DFT results

## Sc$_6$RuP$_2$ (P31m, #157), neutral interstitial H atom, 27-atom cell
optB88-vdW results
electronic DOS in a window of about ±0.4 eV centered on the Fermi energy: 0.951 states/eV per atom

## Zr$_2$Ti$_5$N$_7$ (R$\bar{3}$m, #166), Pb-on-Ti substitution (site 3 of 3), 6.67% Pb
DFT-HSE06 results
remark: doubtful: the cells may differ in a second way, such as a distortion that only some of them made, so their differences needn't come from the stated change
electronic DOS in a window of about ±0.4 eV centered on the Fermi energy: 0.259 states/eV per atom

## ordered Hf$_{0.125}$Zr$_{0.875}$N (P$\bar{6}$m2, #187)
OFR2 results
electronic DOS in a window of about ±0.4 eV centered on the Fermi energy: 0.273 states/eV per atom

## Ca$_3$RhZn$_3$ (P$\bar{1}$, #2), Cu-on-Zn substitution (3-fold site), 1 in 12
rev-vdW-DF2 results
electronic DOS in a window of about ±0.4 eV centered on the Fermi energy: 0.604 states/eV per atom

## YCuIn$_5$ (P4/mmm, #123)
r2SCAN+D3(BJ)-ATM results
electronic DOS in a window of about ±0.4 eV centered on the Fermi energy: 0.390 states/eV per atom

## Sc4Ir3Ni (I4/mmm), Ru substituting for Ir (site 1 of 2), 1 in 12
HSE12 results
electronic DOS in a window of about ±0.4 eV centered on the Fermi energy: 0.273 states/eV per atom

## Hf10MoGe5 (C2/m), close pair
r2SCAN+SOC results
electronic DOS in a window of about ±0.4 eV centered on the Fermi energy: 0.596 states/eV per atom

## WCo (P6$_3$/mmc, #194)
DFT-r2SCAN results
electronic DOS in a window of about ±0.4 eV centered on the Fermi energy: 0.839 states/eV per atom